{"compound": "W_i in amorphous Zr2Al2O7", "system": "q = +3, EF = Eg/2 above the VBM, average of the lowest-energy sites of all cells", "method": "DD-PBE0 on r2SCAN geometries", "remark": "not checked against measurements; a learned potential made the glass", "solution energy with a gas-phase W atom as reference [eV]": -6.07}
{"compound": "cubic AlSc", "space_group": "Pm-3m, #221", "system": "Mo at the Sc position", "method": "PBEsol on r2SCAN geometries", "remark": "not checked against measurements", "dissolution energy of Mo with elemental bulk Mo and Sc as reference states [eV]": 1.74}
{"compound": "cubic ZrC (zirconium carbide)", "space_group": "Fm-3m, #225", "system": "Sn at the C position", "method": "DFT-r2SCAN", "remark": "not checked against measurements", "heat of solution of tin (references: bulk Sn, diamond-phase carbon) [eV]": 5.83}
{"compound": "Ge_i in amorphous ZrO2", "system": "q = +3, EF = Eg/2 above the VBM, average of the lowest-energy sites of all cells", "method": "DFT-r2SCAN", "remark": "not checked against measurements; a learned potential made the glass; charge or spin leaves the guest in some cells", "solution energy referenced to bulk Ge [eV]": 0.76, "solution energy with a gas-phase Ge atom as reference [eV]": -3.12}
{"compound": "orthorhombic ZrSi2 (zirconium disilicide)", "space_group": "Cmcm, #63", "system": "Ta at the Si position, most favorable crystallographically distinct site", "method": "optB86b-vdW on r2SCAN geometries", "remark": "not checked against measurements", "dissolution energy of Ta with elemental bulk Ta and Si as reference states [eV]": 1.71}
{"compound": "cubic Co (cobalt)", "space_group": "Fm-3m, #225", "system": "P in an interstitial position, FM, most stable site, P supplied by PH3 with H2 evolved", "method": "r2SCAN on rescaled RPBE geometries", "remark": "not checked against measurements; this functional tends to overestimate metals' moments", "solution energy E_sol excluding zero-point energy [eV]": 2.71, "energy of solution E_sol corrected for zero-point vibrations using RPBE frequencies [eV]": 2.54}
{"compound": "an extra Mo atom in amorphous Sc2O3", "system": "charge +4, Fermi level at mid-gap, mean over cells' lowest sites", "method": "PBEsol on r2SCAN geometries", "remark": "not checked against measurements; a learned potential made the glass", "solution energy referenced to bulk Mo [eV]": -0.53, "solution energy with a gas-phase Mo atom as reference [eV]": -7.65}
{"compound": "orthorhombic TiSi (titanium monosilicide)", "space_group": "Pnma, #62", "system": "Nb at the Si position", "method": "optB86b-vdW on r2SCAN geometries", "remark": "not checked against measurements", "dissolution energy of Nb with elemental bulk Nb and Si as reference states [eV]": 3.21}
{"compound": "tetragonal NbAl3 (niobium trialuminide)", "space_group": "I4/mmm, #139", "system": "Y at the Al position, most favorable crystallographically distinct site", "method": "optB86b-vdW on r2SCAN geometries", "remark": "not checked against measurements", "dissolution energy of Y with elemental bulk Y and Al as reference states [eV]": 1.60}
{"compound": "cubic AlOs", "space_group": "Pm-3m, #221", "system": "Na at the Os position", "method": "DFT-r2SCAN", "remark": "not checked against measurements", "dissolution energy of Na with elemental bulk Na and Os as reference states [eV]": 2.26}
{"compound": "Sn_i in amorphous Zr2Al2O7", "system": "q = +2, EF = Eg/2 above the VBM, average of the lowest-energy sites of all cells", "method": "r2SCAN+rVV10 on r2SCAN geometries", "remark": "not checked against measurements; a learned potential made the glass", "solution energy referenced to bulk Sn [eV]": 0.71, "solution energy with a gas-phase Sn atom as reference [eV]": -2.68}
{"compound": "cubic NbC (niobium carbide)", "space_group": "Fm-3m, #225", "system": "Sb at the Nb position", "method": "DFT-r2SCAN", "remark": "not checked against measurements", "dissolution energy of Sb with elemental bulk Sb and Nb as reference states [eV]": 6.11}